Calculated properties

LaIrPtSi<sub>2</sub> in P4/nmm, #129
functional: HSE06
electronic density of states near the Fermi level (within about 0.2 eV): 0.251 states/eV per atom

CuAgIrBr<sub>6</sub> in R3, #146, +1.2% (0001) biaxial strain
functional: LDA
electronic density of states near the Fermi level (within about 0.2 eV): 1.033 states/eV per atom

FeIr<sub>3</sub>Ga<sub>4</sub> in Im-3m, #229
functional: LDA
electronic density of states near the Fermi level (within about 0.2 eV): 0.237 states/eV per atom

Ca<sub>2</sub>AlO<sub>4</sub> in I4/mmm, #139
functional: r2SCAN
electronic density of states near the Fermi level (within about 0.2 eV): 0.901 states/eV per atom

InB4N3P2 in R3m
functional: PBEsol
electronic density of states near the Fermi level (within about 0.2 eV): 0.100 states/eV per atom

RuWO<sub>5</sub> in Amm2, #38
functional: HSE03
electronic density of states near the Fermi level (within about 0.2 eV): 0.149 states/eV per atom

TaRhCoHg in I-4m2, #119
functional: r2SCAN
electronic density of states near the Fermi level (within about 0.2 eV): 0.439 states/eV per atom
⟨v<sub>F</sub>⟩: 4.940 10⁵ m/s

Ba<sub>2</sub>RuFeS<sub>6</sub> in Fm-3m, #225
functional: PBEsol+SOC
electronic density of states near the Fermi level (within about 0.2 eV): 0.932 states/eV per atom
largest on-site spin moment: 2.822 μ_B
largest magnitude of the atomic orbital moment μ<sub>L</sub>: 0.049 μ_B

LaCo in P63/mmc, +1% biaxial strain in the (0001) plane
functional: r2SCAN
electronic density of states near the Fermi level (within about 0.2 eV): 0.604 states/eV per atom
⟨v<sub>F</sub>⟩: 4.273 10⁵ m/s
spin polarization near the Fermi level: 17.66 %
largest on-site spin moment: 1.232 μ_B

MgLuNi2P2 in P-3m1
functional: HSE12s
electronic density of states near the Fermi level (within about 0.2 eV): 0.209 states/eV per atom

SrAg<sub>4</sub>Zn in P-6m2, #187, +2% (0001) biaxial strain
functional: PBEsol
remark: doubtful
electronic density of states near the Fermi level (within about 0.2 eV): 0.441 states/eV per atom

V<sub>2</sub>CS in P6<sub>3</sub>/mmc, #194
functional: PBEsol
electronic density of states near the Fermi level (within about 0.2 eV): 0.652 states/eV per atom
Voigt–Reuss–Hill shear modulus: 123.9 GPa
E<sub>VRH</sub>: 312.9 GPa
stiffness matrix element C11: 365.2 GPa
stiffness matrix element C12: 107.1 GPa
stiffness matrix element C13: 171.9 GPa

CaGa<sub>2</sub> in R-3m, #166
functional: r2SCAN
electronic density of states near the Fermi level (within about 0.2 eV): 0.511 states/eV per atom
⟨v<sub>F</sub>⟩: 6.948 10⁵ m/s

Ta<sub>4</sub>NbGa<sub>3</sub> in I4/mmm, #139
functional: HSE06
electronic density of states near the Fermi level (within about 0.2 eV): 0.362 states/eV per atom

Ru<sub>5</sub>Au in P4/mmm, #123, lattice fixed to that of Pt<sub>5</sub>Au
functional: WC
electronic density of states near the Fermi level (within about 0.2 eV): 1.256 states/eV per atom

CaPt<sub>2</sub>GaPb in P4/nmm, #129, -0.8% (001) biaxial strain
functional: r2SCAN
electronic density of states near the Fermi level (within about 0.2 eV): 0.459 states/eV per atom
average in-plane normal stress (+ tensile, − compressive): -0.518 GPa

Ag<sub>2</sub>Ge<sub>3</sub> in P6<sub>3</sub>/mmc, #194
functional: r2SCAN
remark: doubtful: it relaxed to a cell whose proportions differ from the given one's by over 8%
electronic density of states near the Fermi level (within about 0.2 eV): 0.433 states/eV per atom

Ga<sub>5</sub>N<sub>3</sub>P<sub>2</sub> in R3m, #160, -1.5% (0001) biaxial strain
functional: PBEsol
electronic density of states near the Fermi level (within about 0.2 eV): 0.058 states/eV per atom
energy relative to the unstrained structure: 5.468 meV/atom
average in-plane normal stress (+ tensile, − compressive): -4.050 GPa

Al<sub>2</sub>Cr<sub>2</sub>C<sub>3</sub> in C2/m, #12
functional: OFR2
electronic density of states near the Fermi level (within about 0.2 eV): 0.503 states/eV per atom

Re<sub>8</sub>Ge in I4/mmm, #139
functional: BEEF-vdW
electronic density of states near the Fermi level (within about 0.2 eV): 0.731 states/eV per atom

MoCr<sub>3</sub>Al<sub>2</sub>C<sub>2</sub> in P3m1, #156, +1% (10-10) biaxial strain
functional: vdW-DF-C09
electronic density of states near the Fermi level (within about 0.2 eV): 0.781 states/eV per atom

Nb<sub>2</sub>MoTe<sub>6</sub> in C2/m, #12
functional: SCAN
remark: doubtful
electronic density of states near the Fermi level (within about 0.2 eV): 0.297 states/eV per atom

Ir<sub>8</sub>Ge in I4/mmm, #139
functional: r2SCAN
electronic density of states near the Fermi level (within about 0.2 eV): 1.173 states/eV per atom

Li<sub>4</sub>RuO<sub>4</sub> in I4/m, #87
functional: BEEF-vdW
electronic density of states near the Fermi level (within about 0.2 eV): 0.358 states/eV per atom
spin polarization near the Fermi level: 85.41 %
largest on-site spin moment: 1.964 μ_B